Calculated properties

When LaO₂ in C2/m is calculated with PBEsol, the V/N is 15.1 Å³ per atom. We ran PBEsol on Mo3WN4 in P-6m2 (+0.8% uniaxial strain along [11-20]) and found that its DOS near E_F (about ±0.2 eV) is 0.523 states/eV per atom, its E(ε) − E(0) is 1.091 meV/atom and its uniaxial stress (tension positive) is 4.324 GPa.